With GLLB-SC, we obtain for open-framework silicon (Si24) in Cmcm, orthorhombic (at 4 GPa) a reciprocal of the direction-averaged inverse hole effective mass of 0.316 m₀. Experiment gives Si (Fd-3m) at ambient pressure a hole mass of 0.5 m_e (density-of-states).
With DFT (PBEsol), we obtain for Al2LaO6Y in P4/mmm, tetragonal (remark: doubtful) a reciprocal of the direction-averaged inverse hole effective mass of 0.807 m₀.
Calculations on Li3NbS4 in P-43m, cubic (+2.25% biaxial strain parallel to (001)) with DFT (PBE) (remark: doubtful) yield a reciprocal of the direction-averaged inverse hole effective mass of 2.193 m₀.
Calculations on Mg3O4Zn in Imm2, orthorhombic (uniaxial ε_[100] = +2%, ε⊥ = 0) with DFT (PBE) yield a reciprocal of the direction-averaged inverse hole effective mass of 1.957 m₀, a strain-induced change in total energy of 2.311 meV atom⁻¹ and a uniaxial stress (+ tensile, − compressive) of 3.482 GPa.
Calculations on mercury titanate (HgTiO3) in R-3c, rhombohedral with DFT (PBE) yield a reciprocal of the direction-averaged inverse hole effective mass of 3.744 m₀.
With r2SCAN meta-GGA, we obtain for GeMg4N8Si3 in P1, triclinic a reciprocal of the direction-averaged inverse hole effective mass of 1.565 m₀.
With DFT (PBE), we obtain for HfZr2O6 in C2 (-1% uniaxial strain along [001]) (remark: doubtful) a reciprocal of the direction-averaged inverse hole effective mass of 2.154 m₀.
With DFT (PBEsol), we obtain for Ba2O6SnTi in Pmm2, orthorhombic ([001] axis strained uniaxially by -0.8%) (remark: doubtful) a reciprocal of the direction-averaged inverse hole effective mass of 1.104 m₀.
With PBE+D3(BJ), we obtain for AlAs2GaIn2P2 in Pmm2, orthorhombic (under +1.5% shear between [100] and [010]) a reciprocal of the direction-averaged inverse hole effective mass of 0.183 m₀.
Calculations on sinoite (disilicon dinitride oxide) (+1% (001) biaxial strain, out-of-plane dimension fixed) with DFT (PBE) yield a reciprocal of the direction-averaged inverse hole effective mass of 2.081 m₀, a strain-induced change in total energy of 2.688 meV atom⁻¹ and a half-trace of the in-plane stress tensor (compression negative) of 3.654 GPa.
Calculations on Ba2ZnMoO6 in Fm-3m with DFT (PBEsol) (remark: doubtful) yield a reciprocal of the direction-averaged inverse hole effective mass of 0.829 m₀.
With DFT (PBEsol), we obtain for SnGeSiSe6 in P2 (remark: doubtful) a reciprocal of the direction-averaged inverse hole effective mass of 0.234 m₀.
Calculations on AlGa3O8Zn2 in R-3m, rhombohedral (-0.75% biaxial strain parallel to (0001)) with DFT (PBE) yield a reciprocal of the direction-averaged inverse hole effective mass of 1.988 m₀.
With DFT (PBE), we obtain for BaO6SrTiZr in Pmm2, orthorhombic ([001] axis strained uniaxially by +1.5%) (remark: doubtful) a reciprocal of the direction-averaged inverse hole effective mass of 1.354 m₀.
Calculations on hafnium titanate (HfTiO4) in Pmc2_1, orthorhombic (-0.75% biaxial strain parallel to (100)) with r2SCAN+D3(BJ)-ATM yield a reciprocal of the direction-averaged inverse hole effective mass of 3.842 m₀.
Calculations on a two-dimensional structure of gallium telluride (GaTe) (strained -0.5% along both in-plane axes) with DFT-LDA yield a reciprocal of the direction-averaged inverse hole effective mass of 0.323 m₀.
Calculations on CdGe2N4Sn in Cm, monoclinic (fixed SnZnGe2N4 cell) with DFT (PBEsol) (remark: doubtful: the gap is so narrow that the bands may be inverted) yield a reciprocal of the direction-averaged inverse hole effective mass of 1.060 m₀.
Calculations on vacancy-ordered double perovskite potassium hexachlorostannate in Fm-3m, cubic with r2SCAN meta-GGA (remark: doubtful) yield a reciprocal of the direction-averaged inverse hole effective mass of 1.489 m₀.
Calculations on GaAlB2N4 in P3m1 with r2SCAN+rVV10 yield a reciprocal of the direction-averaged inverse hole effective mass of 0.763 m₀.
Calculations on TlCu2TaS4 in Ama2 (+1.2% biaxial strain in the (001) plane) with DFT (PBEsol) (remark: doubtful) yield a reciprocal of the direction-averaged inverse hole effective mass of 1.108 m₀.
With revPBE, we obtain for Al3As6B2Ga in Cm, monoclinic (-1.5% (001) biaxial strain, out-of-plane dimension fixed) a reciprocal of the direction-averaged inverse hole effective mass of 0.238 m₀.
With MS2, we obtain for a sheet of CdPbO2 (-2% biaxial strain in its plane) a reciprocal of the direction-averaged inverse hole effective mass of 0.612 m₀.
Calculations on O6Sc2SrZr in R32, rhombohedral with DFT-LDA yield a reciprocal of the direction-averaged inverse hole effective mass of 0.842 m₀.
Calculations on Al2AsP in Cm, monoclinic with r2SCAN meta-GGA yield a reciprocal of the direction-averaged inverse hole effective mass of 0.313 m₀.
With DFT (PBE), we obtain for rubidium hexafluorostannate (Rb2SnF6) in P-3m1, trigonal (remark: doubtful) a reciprocal of the direction-averaged inverse hole effective mass of 8.073 m₀.
Calculations on paraelectric lithium niobate (at 10 GPa) with DFT (PBEsol) (remark: doubtful) yield a reciprocal of the direction-averaged inverse hole effective mass of 0.793 m₀.
With DFT (PBE), we obtain for MgO2Zn in R-3m, rhombohedral (+0.75% biaxial strain parallel to (0001)) a reciprocal of the direction-averaged inverse hole effective mass of 1.174 m₀, a strain-induced change in total energy of 1.040 meV atom⁻¹ and a half-trace of the in-plane stress tensor (compression negative) of 2.471 GPa.
With DFT (PBEsol), we obtain for Ga3Os in P4_2/mnm, tetragonal a reciprocal of the direction-averaged inverse hole effective mass of 0.341 m₀.
With DFT-LDA, we obtain for CuInGeS4 in I-4 (+2.4% biaxial strain in the (001) plane) a reciprocal of the direction-averaged inverse hole effective mass of 0.420 m₀, a strain-induced change in total energy of 3.243 meV atom⁻¹ and a half-trace of the in-plane stress tensor (compression negative) of 1.019 GPa.
With DFT-LDA, we obtain for lead zirconate (PbZrO3) in Amm2, orthorhombic (+1% biaxial strain parallel to (001)) a reciprocal of the direction-averaged inverse hole effective mass of 0.553 m₀, a strain-induced change in total energy of 2.405 meV atom⁻¹ and a half-trace of the in-plane stress tensor (compression negative) of 2.708 GPa.
With DFT-LDA, we obtain for C8Si7Sn in P3m1, trigonal (under +6.75% shear between [11-20] and [0001]) a reciprocal of the direction-averaged inverse hole effective mass of 0.619 m₀.
With r2SCAN meta-GGA, we obtain for Na4O3Pb in Cc, monoclinic a reciprocal of the direction-averaged inverse hole effective mass of 3.511 m₀.